DFT results

r2SCAN meta-GGA run on Fe6Ga [C2/m], (31-1) surface finished: work function = 3.82 eV
r2SCAN meta-GGA run on β-La2WO6 [P2_12_12_1] finished: shear modulus = 47 GPa, Young's modulus = 126 GPa
r2SCAN meta-GGA run on cubic BaSrMo2O6 [Fm-3m] finished: bulk modulus = 188 GPa
r2SCAN meta-GGA run on monoclinic PtAs2 [C2/c], (2 0 1) slab finished: surface energy = 1.01 J/m²